DFT results

With r2SCAN+rVV10, we obtain for the reaction [C5H7O2]* + MoCl5 → Cl* + [C5H7O2]MoCl4* at a full inhibitor layer of acetylacetone (enol) (bound by Hacac → C5H7O2* + ½ H2; 3.3 per nm²) on bare molybdenum(110) (1.54 nm² surface unit cell) (remark: not checked against measurements; from a constrained structure, not a true saddle) a ΔE_TS (vs. separated reactants) of -0.65 eV.
With r2SCAN+rVV10, we obtain for CoCp(CO)2 adsorbed on a free monolayer of MoS2 (molecular adsorption, coverage 0.72 nm⁻²) a surface distortion energy of 0.00 eV, a deformation energy of the adsorbate of 0.00 eV, an interaction energy of adsorbate and substrate frozen in their adsorbed geometries of -0.53 eV and a non-local dispersion part of the adsorption energy of -0.40 eV.
With harmonic transition-state theory on optB88-vdW//rev-vdW-DF2, we obtain for the reaction SiF2N(CH3)2(a) → SiFN(CH3)2(a) + F(a) on RhSi(011) in the MnP structure with Si termination (axes b < a < c) (remark: the same calculation in rev-vdW-DF2 missed its lab check on barriers) a log10 k_fwd (s⁻¹) at 200 °C of 6.0, a log10 k_fwd (s⁻¹) at 300 °C of 7.2, a log10 k_fwd (s⁻¹) at 400 °C of 8.0 and a log₁₀(k_−1/s⁻¹), reverse step, per site with θ = 1 for each reacting adsorbate, T = 300 °C of 6.3.
With ωB97M-V/SMD//B3LYP-D4, we obtain for the aqueous cleavage of the Si-N bond of Si(NH2)3-NHSi(NH2)3 (a cluster model of silicon nitride) by F⁻ (3 further explicit waters, etchant at 1 mol/L, associative path) (remark: this method missed its lab check; the change with temperature is unreliable; ωB97M-V's Si-N barriers are far below those from measured etch rates) an overall free-energy barrier ΔG‡ (80 °C, largest climb from the reactants or any earlier minimum) of 91.1 kJ mol⁻¹ and a common logarithm of the transition-state theory (TST) rate per bond per second in 1 molar etchant at 80 °C of -0.6.
With DFT-PBEsol, we obtain for diffusion of the Co vacancy along the coincidence interface of B20 CoSi(001) with TiN(001) (matched at 4:9 surface cells, rotated by 0°, TiN strained by -2.4% and -2.4%) (remark: the same calculation in r2SCAN missed its lab check; an idealized interface; not relaxed in its magnetic state; the interface was relaxed in a higher electronic state) an E_m along [100] of 1.89 eV and an E_m along [010] of 2.18 eV.
Calculations on Ta(NMe2)5 adsorbed on bare amorphous InGaZnO4 (molecular adsorption, coverage 0.86 nm⁻²) with r2SCAN+rVV10 (remark: not checked against measurements; partly dissociated, with a bond stretched by over 18%; one small patch, and a learned potential made the glass; at best metastable, as a reacted form is lower in r2SCAN+rVV10; a bond of the surface opens) yield an energy of adsorption, negative when adsorption is favorable of -3.58 eV.
With r2SCAN+rVV10, we obtain for a freestanding anatase-phase (I41/amd) TiO2 nanosheet with (112) faces and 6 cation layers (1 O per face in a 29 Å² surface unit cell, each replaced with 2 F) (remark: not checked against measurements) a relative change in interlayer spacing from the bulk value for cation layers 1 and 2 (layer 1 at the surface, mean of the two faces) of -0.3 %, a relative change in interlayer spacing from the bulk value for cation layers 2 and 3 (layer 1 at the surface, mean of the two faces) of 0.1 % and a relative change in interlayer spacing from the bulk value for cation layers 3 and 4 (layer 1 at the surface, mean of the two faces) of -0.1 %.
With LAK + Landauer transport, we obtain for the Σ25 (534)[11-2] symmetric tilt grain boundary in CsCl-type RhAl (remark: the same calculation in r2SCAN missed its lab check on pure metals' clean boundaries) a RA product of 3.22 fΩ m², an average probability of electron reflection of 56.8 % and a Landauer G/A of 0.1761 ×10¹⁵ S/m².
Calculations on the reaction Hf(OtBu)4 → C16H35HfO4* + H* (by C-H scission; Hf(OtBu)4 = tetrakis(tert-butoxo)hafnium) at a full inhibitor layer of butanethiol (bound by BuSH → C4H9S* + ½ H2; 6.1 per nm²), less one molecule per cell, on bare copper(111) (1.48 nm² surface unit cell) with r2SCAN+rVV10 (remark: a surface atom is drawn up, over an unknown barrier; an unconfirmed saddle) yield a q_B(reacting Cu, TS) from Bader charge analysis of 0.46 e, a q_B(reacting C, TS) from Bader charge analysis of -0.17 e and a q_B(reacting H, TS) from Bader charge analysis of -0.05 e.
Calculations on gaseous nPrNH2 (name: propylamine) with ωB97X-D3(BJ) yield a bond length between C and H of 1.104 Å, a carbon–carbon bond length of 1.532 Å, a bond length between C and N of 1.463 Å and a bond length between N and H of 1.014 Å.
Calculations on the H(i)–Si(Hf) pair in monoclinic HfO2 (in the q = +1 charge state) with DFT-r2SCAN yield a Hf Bader charge (one atom, 4.0 Å from the defect center) of 2.65 e and an O Bader charge (one atom, 4.0 Å from the defect center) of -1.35 e.
Calculations on the gas-phase dissociation InH2(PH3) → InH2 + PH3 with PBE0-D3(BJ)//ωB97X-D3(BJ) (remark: not checked against measurements) yield a BDE(0 K) of 0.39 eV.
With DFT-PBEsol, we obtain for Ag_6/θ-TaN(0001)-Ta (clean surface, Ta-terminated) (unreacted on the surface) (remark: the same calculation in r2SCAN+rVV10 missed its lab check) an energy of the heaped or upright form less the flat-lying form of 1.02 eV.
Calculations on gallium-doped wurtzite Al0.67Sc0.33N (25% of cation sites) (fully relaxed, one Al20Sc16Ga12N48 SQS, lowest unconstrained polarization switching pathway found for 48 f.u.) with HSE06 on r2SCAN+rVV10 geometries yield a calculated band gap (at the transition state) of 3.95 eV.
With r2SCAN+rVV10, we obtain for one W atom on free-standing monolayer 1H-WS2 with a vacancy of one W and three of its S neighbours (cut from the upper face) (relaxed adsorption geometry, approach from above) (remark: this method missed its lab check) an atom height above the monolayer mid-plane of 0.09 Å.
With PBE0-D3(BJ)//ωB97X-D3(BJ), we obtain for the gas-phase dissociative electron attachment e⁻ + SnCl(NMe2)2 → Sn(NMe2)2 + Cl⁻ (remark: not checked against measurements) a thermochemical threshold E_th(0 K) of -1.12 eV.
Calculations on a surface O atom (bonded to H and Si, and to Ta of the adsorbate; donating an H bond to O; 0.1 Å below the adsorbate-free surface's top heavy atom) beside intact adsorbed TaCl5 on Si(100)-(2×1) with every dimer capped by one OH and one H, the OH groups aligned on one side of the row (adsorbed at an areal density of 0.85/nm²) with PBEsol ΔSCF on r2SCAN+rVV10 geometries (remark: its lab check passed, but had no case like this) yield an O 1s binding energy (referenced to the vacuum level of the adsorbate-free surface, calibrated to one measured line) of 537.16 eV.
Calculations on magnesium-doped wurtzite ZnO (75% of cation sites) (cell relaxed to zero stress, single Mg36Zn12O48 SQS, all units switched together via the layered hexagonal phase) with DFT-r2SCAN (remark: not checked against measurements) yield a polarization switching barrier of 15.7 meV per formula unit and an energy difference between the reversed and initial states at fixed dopant positions of -0.1 meV per formula unit.
Calculations on the reaction Si-N + H2O → Si-OH + H-N of one molecule with one Si-N bond in a-SiN:H with 20 at.% H (Si44N62H26 model) (in the activated complex formed at one typical 1.71 Å bond, where the attacked Si has 4 N ligands and the departing N binds 3 Si at 111° and 131° to that bond) with r2SCAN+rVV10 (remark: the glass is a bond-switching model; other bonds change too; the attacked bond doesn't fully break) yield an imaginary wavenumber ν̃‡ with the spectator glass atoms fixed of 1039 1/cm, a separation between the Si under attack and the departing N of 1.80 Å, an interatomic distance from the attacked Si center to the O of the reacting molecule of 2.39 Å, an O(molecule)–H(transferred) distance of 1.24 Å and a N(leaving)–H(transferred) distance of 1.29 Å.
With transition-state theory on PBE0-D3(BJ) on r2SCAN+rVV10 geometries, we obtain for one HF molecule in hydrogenated amorphous silicon carbonitride (SiCN:H) with 39% H (modelled as Si36N22C28H54) (remark: not checked against measurements; the glass is a bond-switching model; may hold only below about 10^-1 Pa; for the intact gas, which may also react with the glass; uncertain by an order of magnitude or more; a real film may be far more permeable; in some cells a lower path may be missing, or the barrier is only a lower bound for its path, or the top is approximate, as no saddle converged, or what the saddle joins is unconfirmed) a 5-cell median of log₁₀ permeability at 25 °C in the dilute limit, with permeability in mol·m/(m²·s·Pa) of -12.7.
Calculations on the elementary step NH3(ads) + I(ads) → NH2(ads) + HI(ads) on the Al-terminated (110) surface of Al3Ti with r2SCAN+rVV10//rev-vdW-DF2 (remark: the same calculation in rev-vdW-DF2 missed its lab check; a lower minimum lies just before the saddle) yield an E_act vs. separately adsorbed reactants of 1.58 eV.
With transition-state theory on r2SCAN+rVV10 (no better than guessing on published processes), we obtain for the initial uptake of MoO2Cl2 with no inhibitor on clean cobalt (0001) versus OH-terminated amorphous HfO2 (6.7 OH/nm²) (precursor partial pressure 10 Pa) (remark: this method missed its lab check on sticking probabilities; first steps on ideal surfaces, not a film's selectivity; one patch of a glass that a learned potential made; this approach missed its lab check on selectivity; uptake on Co(0001) may be too high) a lg of the substrate-to-substrate uptake rate ratio, Co(0001) divided by HfO2, T = 250 °C of 0.0, a lg of the substrate-to-substrate uptake rate ratio, Co(0001) divided by HfO2, T = 400 °C of 0.0 and a lg of the substrate-to-substrate uptake rate ratio, Co(0001) divided by HfO2, T = 550 °C of 0.0.
Calculations on the gas-phase dissociative ionization e⁻ + Pd(CO) → Pd⁺ + CO + 2 e⁻ with ωB97M-V//ωB97X-D3(BJ) (remark: not checked against measurements) yield a thermochemical threshold E_th(0 K) of 9.80 eV.
Calculations on the gas-phase electron-impact dissociative ionization TeH + e⁻ → H⁺ + Te + 2e⁻ with ωB97M-V//ωB97X-D3(BJ) (remark: not checked against measurements) yield a thermochemical threshold E_th(0 K) of 16.19 eV.
With HISS, we obtain for self-trapped holes (a peroxide at charge +2) in amorphous In-Ga oxide (In:Ga = 2:1) (on atoms within a few Å of an O site at the top of the valence band, originally bonded to Ga at 1.86 Å, Ga at 1.87 Å, In at 2.15 Å) (remark: a learned potential made the glass; not checked against measurements, and a related check on crystals missed; one site in one model) a transition level ε(0/+2) measured down from the CBM of 1.72 eV and a transition level ε(0/+2) measured from the VBM of 1.75 eV.
With optB88-vdW//r2SCAN+rVV10, we obtain for the reaction N-H* + SiH3(NSi2H6) → N-SiH2(NSi2H6)* + H2 on amorphous Si3N4, surface groups: 4.3 NH2/nm² + 4.3 NH/nm² (1.16 nm² surface unit cell) (remark: not checked against measurements; its edge-sharing tetrahedra may be unusually reactive; one patch of a glass that a learned potential made; the slab has a lower form) a ΔE, separated reactants → adsorbed products of -1.18 eV, a reaction energy including product desorption, relative to the separated reactants of -1.07 eV and a reaction energy for desorption of the gaseous product of 0.11 eV.
With r2SCAN+rVV10, we obtain for Pt(MeCp)Me3 adsorbed on fluorinated monoclinic ZrO2(-111), with 18.0 F per nm² (molecular adsorption, coverage 0.75 nm⁻²) (remark: the surface is metastable, as it has a lower form; a bond of the surface opens) a total Bader charge summed over the adsorbate atoms, net of nuclear charge of 0.12 e and an adsorbate-induced shift of the vacuum level of -0.52 eV.
With r2SCAN-D4/SMD//B3LYP-D4, we obtain for the H3O⁺-assisted cleavage of the Si–N bond of Si(NHSiH3)2(NH2)-NH2 (a Si3N4 model cluster) by HF in water (associative reaction path, 1 M etchant as a preformed complex, 3 added explicit waters) (remark: this method missed its lab check; the change with temperature is unreliable; rough, as its top isn't a saddle; ωB97M-V's Si-N barriers are far below those from measured etch rates) a base-10 logarithm of the per-bond Eyring rate in s⁻¹ at 80 °C and a pre-associated etchant concentration of 1 mol L⁻¹ of 6.8.
With rev-vdW-DF2, we obtain for the H-transfer step from adsorbed CH3CH2CH2CH to the Ru(0001) surface, CH3CH2CH2CH* → CH3CH2CH2C* + H* (remark: this method missed its lab check) an activation barrier relative to the adsorbed reactant of 0.02 eV.
Calculations on a C atom (in C6H18HfN3; bonded to 3 H and N; one of 6 alike) of the adsorbed product of the step O-H* + HfCp(NMe2)3 → O-Hf(NMe2)3* + CpH on (101)-oriented α-cristobalite SiO2 with a single-silanol surface concentration of 4.9 × 10¹⁴ cm⁻² (adsorbed at an areal density of 0.61/nm²) with r2SCAN ΔSCF on r2SCAN+rVV10 geometries (remark: its lab check passed, but had no case like this; the product may have lower forms) yield a C 1s binding energy (referenced to the vacuum level of the adsorbate-free surface, calibrated to one measured line) of 290.79 eV.
With harmonic transition-state theory on r2SCAN+rVV10//rev-vdW-DF2, we obtain for the reaction Ti(N(CH3)2)3(Cp)* → Ti(cyclo[CCHCHCHCH])(N(CH3)2)3* + H* on N/Ti-terminated TiN(100) (remark: the same calculation in rev-vdW-DF2 missed its lab check on barriers) a log10 k_fwd (s⁻¹) at 200 °C of 6.2, a log10 k_fwd (s⁻¹) at 300 °C of 7.0, a log10 k_fwd (s⁻¹) at 400 °C of 7.7, a log₁₀(k_−1/s⁻¹), reverse step, per site with θ = 1 for each reacting adsorbate, T = 300 °C of -2.2 and a log10 γ at 300 °C, γ = reaction probability per gas-surface collision of -2.8.
With RPBE, we obtain for NiSi [Pnma] (MnP-type structure, axes b < a < c, in compression along [001], other stresses relaxed) (remark: not checked against measurements; the structure may change to another form before the highest stress; the functionals may not fail in the same way; not well converged with the k-mesh, so an early peak may not be real; the crystal gives way abruptly) a compressive σ_ideal (Cauchy stress, first peak) of 26.6 GPa and a compressive ε_eng at σ_peak of 26 %.